DFT results

rVV10 run on C12H18Cd2Cl4N6S2 in P-1 finished: electron effective mass m* = 2.42 mₑ
DFT (r2SCAN) run on chalcopyrite CuAlSe2 in I-42d, +1.5% biaxial strain in the (100) plane finished: electron effective mass m* = 0.15 mₑ